DFT results

1. a-Ti0.8Hf0.2O1.22N0.52 on top of GaN: dielectric-dependent PBE0 (remark: a learned potential made the glass) calculated insulator gap 3.378 eV
2. a-Ga0.5Y0.5O0.91N0.39 on top of 4H-SiC: dielectric-dependent PBE0 (remark: a learned potential made the glass) calculated insulator gap 3.824 eV
3. a-Sn0.8Hf0.2O2 on top of 4H-SiC: dielectric-dependent PBE0 (remark: a learned potential made the glass) calculated insulator gap 3.603 eV
4. a-Nd0.7Al0.3O1.5 on top of 4H-SiC: dielectric-dependent PBE0 (remark: a learned potential made the glass; 4f levels left out) calculated insulator gap 5.719 eV
5. a-Sc2Si2O7 on top of GaN: dielectric-dependent PBE0 (remark: a learned potential made the glass) calculated insulator gap 7.460 eV
6. a-Nb0.7Pr0.3O1.6N0.4 on top of GaN: dielectric-dependent PBE0 (remark: a learned potential made the glass; 4f levels left out) calculated insulator gap 3.885 eV
7. a-Hf0.7Nb0.3O2.15 on top of 4H-SiC: dielectric-dependent PBE0 (remark: a learned potential made the glass) calculated insulator gap 5.575 eV
8. a-Y0.8Ta0.2O1.7 on top of GaN: dielectric-dependent PBE0 (remark: a learned potential made the glass) calculated insulator gap 5.838 eV
9. a-Zr0.9P0.1O2.05 on top of Si: dielectric-dependent PBE0 (remark: a learned potential made the glass; this method failed its lab check) calculated insulator gap 5.795 eV
10. a-Ti2Y2O7 on top of Ge: dielectric-dependent PBE0 (remark: a learned potential made the glass; this method failed its lab check) calculated insulator gap 5.221 eV
11. amorphous Si0.8Ti0.2O2 on Ge: dielectric-dependent PBE0 (remark: a learned potential made the glass; this method failed its lab check) calculated insulator gap 7.758 eV
12. a-Al0.9Mg0.1O0.88N0.38 on top of GaN: dielectric-dependent PBE0 (remark: a learned potential made the glass) calculated insulator gap 5.503 eV
13. a-P0.7Si0.3O2.35 on top of Si3Ge: dielectric-dependent PBE0 (remark: a learned potential made the glass; this method failed its lab check) calculated insulator gap 9.708 eV
14. a-Pr0.6Sc0.4O1.5 on top of 4H-SiC: dielectric-dependent PBE0 (remark: a learned potential made the glass; 4f levels left out) calculated insulator gap 5.387 eV
15. a-Si0.9P0.1O2.05 on top of GaN: dielectric-dependent PBE0 (remark: a learned potential made the glass) calculated insulator gap 9.719 eV
16. amorphous Al1O0.33N0.78 on Si: dielectric-dependent PBE0 (remark: a learned potential made the glass; this method failed its lab check) calculated insulator gap 4.364 eV
17. a-P0.8La0.2O2.3 on top of 1L-MoS2: dielectric-dependent PBE0 (remark: a learned potential made the glass; this method failed its lab check) calculated insulator gap 9.029 eV
18. amorphous B0.8Al0.2O1.5 on monolayer WS2: dielectric-dependent PBE0 (remark: a learned potential made the glass; this method failed its lab check) calculated insulator gap 9.316 eV
19. a-Al0.8La0.2O1.5 on top of 1L-WSe2: dielectric-dependent PBE0 (remark: a learned potential made the glass; this method failed its lab check) calculated insulator gap 6.725 eV
20. a-Sn0.6Al0.4O1.8 on top of GaN: dielectric-dependent PBE0 (remark: a learned potential made the glass) calculated insulator gap 3.961 eV
21. a-Y0.6Hf0.4O1.7 on top of Ge: dielectric-dependent PBE0 (remark: a learned potential made the glass; this method failed its lab check) calculated insulator gap 5.996 eV
22. a-Zr0.7Nb0.3O2.15 on top of GaN: dielectric-dependent PBE0 (remark: a learned potential made the glass) calculated insulator gap 5.053 eV
23. a-Sr0.7Ta0.3O1.45 on top of GaN: dielectric-dependent PBE0 (remark: a learned potential made the glass) calculated insulator gap 5.495 eV
24. a-Be0.6Mg0.4O0.73N0.18 on top of 1L-MoS2: dielectric-dependent PBE0 (remark: a learned potential made the glass; this method failed its lab check) calculated insulator gap 5.377 eV